{"formula": "MoRu", "sg": "Pm-3m", "xc": "r²SCAN", "volumetric mass density [g/cm³]": 10.91, "average nearest-neighbor distance [angstrom]": 2.690, "a-axis length [angstrom]": 3.107, "mean Mo-site bond distance (CN = 8) [angstrom]": 2.690}
{"formula": "FrRb3Br4", "sg": "Cmmm", "xc": "PET-MAD-S 1.6 (machine-learned potential)", "bulk modulus K [GPa]": 11}